Simulation summary

- BaPdO3 (Pm-3m): HSE (remark: doubtful: it includes the strain energy of another functional's geometry) total energy with respect to the P63mc structure 230.9 meV atom⁻¹